First-principles data

Q: What does GGA-PBEsol give for hcp cadmium (P63/mmc) (at 1.5 GPa)?
A: The computed VBM–CBM gap is 0.00 eV.
Measurements on Cd (P63/mmc) at ambient pressure find a band gap of 0 eV (a metal, no gap).

Task: estimate the HSE result for AgGaSeTe (Cc) (at 3 GPa).
Answer: softest optical mode frequency at q = 0 (negative if unstable) 24.10 cm-1

Q: What does r²SCAN give for GaAl2N3 (I-4m2) (+0.8% uniaxial strain along [100])?
A: The lattice parameter c is 13.15 Å, the crystallographic density D_x is 4.251 g/cm3, the average nearest-neighbor distance is 1.902 Å, the shortest Ga nearest-neighbour distance is 1.949 Å, the distance from gallium to the furthest atom in its first coordination sphere is 1.952 Å and the mean strain normal to the load axis is -0.194 %.

Task: estimate the GGA-PBEsol result for VPd3 (Pm-3m).
Answer: magnetic moment per atom 0.30 μB/atom

Task: estimate the r²SCAN result for ordered Cs0.25K0.75H (I4/mmm).
Answer: static dielectric constant κ 10.9

Q: What does HSE give for Ti3V2WRh3Ga3 (Imm2)?
A: The density of states N(E) averaged over approximately E_F ± 0.4 eV is 0.201 states/eV per atom, the spin polarisation near the Fermi level is -71.20 %, the maximum atom-resolved spin moment is 2.624 Bohr magnetons and the ΔE_mix vs. F-43m TiVRhGa and F-43m TiWRhGa is -23.10 meV/atom.

Task: estimate the HSE result for ordered Zr0.5Ti0.5C (P-3m1) (remark: without LO-TO splitting).
Answer: highest phonon wavenumber at q = 0 (without LO–TO splitting) 697 cm-1

Task: estimate the HISS+SOC result for La2SrIn (P4/mmm).
Answer: volume per atom 37.7 Å³/atom

Q: What does DFT-LDA give for LaNiO3 (R-3c) (remark: doubtful: it includes the strain energy of another functional's geometry)?
A: The formation enthalpy is -2.51 eV/atom.

Task: estimate the MACE-MPA-0 (machine-learned potential) result for TaNb3Au (Cm).
Answer: formation enthalpy -0.02 eV/atom

Task: estimate the TPSS result for AlCu (Cmcm) (on the lattice of SnCu).
Answer: density of states N(E) averaged over approximately E_F ± 0.2 eV 0.438 states/eV per atom and mean carrier speed at the Fermi energy 9.959 10⁵ m/s

Q: What does r²SCAN give for Y2CoZnC (P4/mmm)?
A: The volume per atom is 17.9 Å³/atom.

Task: estimate the DFT-LDA result for CoGaGe (F-43m) (remark: without LO-TO splitting).
Answer: highest phonon wavenumber at q = 0 (without LO–TO splitting) 236 cm-1

Q: What does GGA-PBEsol give for ordered Ga0.2Al0.8N (Imm2)?
A: The softest optical mode frequency at q = 0 (negative if unstable) is 154.1 cm-1, the average high-frequency dielectric constant is 4.861, the mean phonon thermal conductivity κ_ph at a temperature of 300 K is 100.7 W/m·K, the average κ_L at 300 K (isotopically pure) is 103.8 W/m·K and the mean long-wavelength refractive index is 2.205.

Q: What does r²SCAN give for CoPtBr6 (R-3)?
A: The crystallographic density D_x is 6.029 g/cm3, the average nearest-neighbor distance is 2.518 Å, the unit cell dimension a is 6.377 Å, the lattice parameter c is 17.20 Å and the mean distance d_avg of the 6 nearest atoms from the Co site is 2.575 Å.

Q: What does PET-MAD-S 1.6 (machine-learned potential) give for BaMgCu2P2 (P-3m1)?
A: The elastic stiffness constant C44 is 39.98 GPa, the Poisson's ratio (Hill) is 0.287, the longitudinal acoustic velocity (polycrystalline average) is 4.893 km s⁻¹, the polycrystalline shear wave velocity is 2.676 km s⁻¹ and the θ_D from elastic constants is 335.5 K.

Task: estimate the PET-MAD-S 1.6 (machine-learned potential) result for ordered Sn0.1Ge0.3Si0.6 (Imm2).
Answer: θ_D from elastic constants 406.6 K

Task: estimate the GGA-PBEsol result for CeFeGe3 (I4mm) (+2% uniaxial strain along [001], other dimensions held).
Answer: elastic strain energy 3.746 meV/atom and uniaxial stress σ (positive in tension) 3.464 GPa

Task: estimate the PET-MAD-S 1.6+D3(BJ) (machine-learned potential) result for InGa4As5 (R3m).
Answer: elastic stiffness constant C44 32.38 GPa, Poisson's ratio (Hill) 0.255, empirical Vickers hardness estimate 5.558 GPa, longitudinal acoustic velocity (polycrystalline average) 4.543 km s⁻¹, polycrystalline shear wave velocity 2.607 km s⁻¹ and θ_D from elastic constants 300.8 K

Q: What does GGA-PBEsol give for Ta2Mo3 (R-3m)?
A: The softest optical mode frequency at q = 0 (negative if unstable) is 155.0 cm-1.

Q: What does r2SCAN-L give for Sn2ZrSe6 (R-3) (-2.4% biaxial strain in the (0001) plane)?
A: The computed E_g (direct) is 0.776 eV.

Q: What does r2SCAN+rVV10 give for Li2AgZn (P4/mmm) (at 6 GPa) (remark: doubtful)?
A: The mean carrier speed at the Fermi energy is 9.480 10⁵ m/s.

Task: estimate the r2SCAN+D3(BJ)-ATM result for Mg2LaTaO6 (P21/c).
Answer: average high-frequency dielectric constant 4.124 and mean long-wavelength refractive index 2.031

Q: What does HSE give for CsPS2 (R-3m)?
A: The computed VBM–CBM gap is 1.06 eV.

Task: estimate the HSE result for HfPtPdCu (I-4m2) (+1.6% biaxial strain in the (001) plane) (remark: doubtful).
Answer: elastic strain energy 4.797 meV/atom

Task: estimate the GGA-PBEsol result for HfScCu (P4/mmm).
Answer: softest optical mode frequency at q = 0 (negative if unstable) 55.46 cm-1

Q: What does HSE give for GaInAsBi (P3m1) (on the lattice of GaInAsSb)?
A: The computed VBM–CBM gap is 0.00 eV.

Q: What does r²SCAN give for ordered Si0.5Ge0.5 (R-3m)?
A: The unit cell dimension a is 3.927 Å, the lattice parameter c is 38.48 Å, the crystallographic density D_x is 3.905 g/cm3 and the average nearest-neighbor distance is 2.394 Å.

Q: What does r²SCAN give for Sr3Al2As4 (C2/c) (-0.75% biaxial strain in the (100) plane)?
A: The softest optical mode frequency at q = 0 (negative if unstable) is 57.69 cm-1, the average high-frequency dielectric constant is 8.000 and the mean long-wavelength refractive index is 2.829.

Task: estimate the DFT-LDA result for Zr2NiGe (P21/m).
Answer: density of states N(E) averaged over approximately E_F ± 0.2 eV 0.973 states/eV per atom

Task: estimate the HSE result for ordered Si0.5Ge0.5O2 (P1) (at 4 GPa) (remark: without LO-TO splitting).
Answer: highest phonon wavenumber at q = 0 (without LO–TO splitting) 1132 cm-1

Task: estimate the MVS result for RbAg2AuS2 (C2/m) (+1.6% biaxial strain in the (010) plane, other dimensions held).
Answer: computed E_g (direct) 2.548 eV